Simulation summary

compound & space group & case & functional & remark & surface energy [J/m²] & experiment \\
\hline
(111) face-centered cubic cobalt metal surface & - & slab thickness = 8.1 Å & EAM (force field) & - & 2.31 & Co (Fm-3m): mean surface energy = 1.95 J/m² (solid at melting point) \\
(10-10) Mg$_2$CdO$_3$ surface & P-3m1 & slab thickness = 5.3 Å & revPBE & doubtful: it includes the strain energy of another functional's geometry & 2.06 & - \\
NbTiO4 & Cmmm & (100) surface, 10.0 Å film & GGA-PBEsol & doubtful: it includes the strain energy of another functional's geometry & 1.05 & - \\
(010) ordered Mg$_{0.5}$Zn$_{0.5}$O surface & C2/m & slab thickness = 4.6 Å & DFT-LDA & doubtful: it includes the strain energy of another functional's geometry & 2.26 & - \\
MgPb & Pmma & (100) surface, 10.7 Å film & EAM (force field) & - & 0.44 & - \\
(100) tetragonal hafnium dioxide surface & - & slab thickness = 5.4 Å & AM05 & doubtful: it includes the strain energy of another functional's geometry & 1.86 & - \\
(11-20) Au$_2$AgPd surface & P-6m2 & slab thickness = 8.7 Å & MACE-MPA-0 (machine-learned potential) & - & 1.02 & - \\
(010) WRuO$_4$ surface & Cmmm & slab thickness = 6.8 Å & vdW-DF-C09 & doubtful: it includes the strain energy of another functional's geometry & 1.53 & - \\
(11-20) HfMoN$_2$ surface & P-6m2 & slab thickness = 7.4 Å & SevenNet-l3i5 (machine-learned potential) & - & 1.55 & - \\
(010) monoclinic zirconium oxide surface & P2$_1$/c & slab thickness = 5.2 Å & PET-OMAD-S (machine-learned potential) & - & 2.40 & ZrO2 (monoclinic, P21/c): mean surface energy = 1.9 J/m² (surface enthalpy, derived from experimental data) \\
villiaumite (sodium fluoride) & - & (110) facet, slab thickness = 11.3 Å & RPBE & - & 0.60 & - \\
TaC & F-43m & (110) surface, 8.5 Å film & rev-vdW-DF2 & doubtful: it includes the strain energy of another functional's geometry & 2.51 & TaC (phase not stated): mean surface energy = 1.29 J/m² (1373 K) \\
Mo2Cr & I4/mmm & (110) surface, 8.7 Å film & GGA-PBEsol & doubtful & 3.22 & - \\
(11-20) layered lithium cobaltate surface & R-3m & slab thickness = 8.5 Å & CHGNet 0.3.0 (machine-learned potential) & - & 0.78 & - \\
(101) CuAl2-type Zr$_2$Rh surface & - & slab thickness = 6.3 Å & GGA-PBEsol & - & 1.96 & - \\
(10-10) W$_2$Ta surface & P-3m1 & slab thickness = 15.8 Å & GGA-PBEsol & doubtful: it includes the strain energy of another functional's geometry & 3.70 & - \\